DFT results

Calculations on U6Fe16Si7C in Fm-3m with DFT-r2SCAN yield a mean Bader atomic volume of uranium of 18.9 Å3, a mean Bader atomic volume of iron of 12.0 Å3, a mean Bader atomic volume of silicon of 14.9 Å3 and a mean Bader atomic volume of carbon of 12.8 Å3. With r²SCAN+rVV10, we obtain for As2Ba3Na3Sb in P-62m a mean Bader atomic volume of sodium of 10.7 Å3, a mean Bader atomic volume of barium of 30.9 Å3, a mean Bader atomic volume of antimony of 61.5 Å3 and a mean Bader atomic volume of arsenic of 47.6 Å3. With DFT-r2SCAN, we obtain for NiAuSe4 in P2/m a mean Bader atomic volume of nickel of 11.2 Å3, a mean Bader atomic volume of gold of 22.4 Å3 and a mean Bader atomic volume of selenium of 24.0 Å3. With r²SCAN+U, we obtain for zinc manganese fluoride (ZnMnF4) in P2_1/c a mean Bader atomic volume of zinc of 8.7 Å3, a mean Bader atomic volume of manganese of 10.1 Å3 and a mean Bader atomic volume of fluorine of 13.8 Å3.